Simulation summary

r2SCAN meta-GGA gives Cu<sub>Ca</sub> in cubic calcium fluoride (CaF<sub>2</sub>) (Fm-3m, #225) (remark: this charge state isn't settled) a shortest Cu–F separation, defect charge +3 of 1.87 Å, a Δr(Cu) from the lattice site, q = +3 of 0.44 Å, a shortest Cu–F separation, defect charge +2 of 1.91 Å, a Δr(Cu) from the lattice site, q = +2 of 0.48 Å, a shortest Cu–F separation, defect charge +1 of 1.97 Å and a Δr(Cu) from the lattice site, q = +1 of 0.01 Å.
DD-RSH-CAM predicts that Cu<sub>Al</sub> in rhombohedral aluminium fluoride (remark: this charge state isn't settled) has a shortest Cu–F separation, defect charge -1 of 1.89 Å, a Δr(Cu) from the lattice site, q = -1 of 0.00 Å, a shortest Cu–F separation, defect charge -2 of 2.07 Å and a Δr(Cu) from the lattice site, q = -2 of 0.00 Å.
HSE06 hybrid DFT gives Cu on Y's site in orthorhombic YF3 (Pnma) (remark: this charge state isn't settled) a shortest Cu–F separation, defect charge +4 of 1.87 Å, a Δr(Cu) from the lattice site, q = +4 of 0.79 Å, a shortest Cu–F separation, defect charge +1 of 1.83 Å, a Δr(Cu) from the lattice site, q = +1 of 0.61 Å, a shortest Cu–F separation, defect charge 0 of 1.84 Å and a Δr(Cu) from the lattice site, q = 0 of 0.56 Å.